First-principles data

At the HSE06 with spin-orbit coupling level, Ga2AlN3 in Imm2 shows a valley splitting at the valence band maximum (HSE06) of 0.000 meV, a HSE06 Rashba fraction of the CBM spin texture of 0.00 % and a Rashba-like share of the spin pattern at the top of the valence band (HSE06 hybrid functional) of 0.00 %.

At the HSE06 with spin-orbit coupling level, P4O6 in P21/m shows a valley splitting at the valence band maximum (HSE06) of 0.000 meV, a HSE06 Rashba fraction of the CBM spin texture of 0.00 % and a Rashba-like share of the spin pattern at the top of the valence band (HSE06 hybrid functional) of 0.00 %.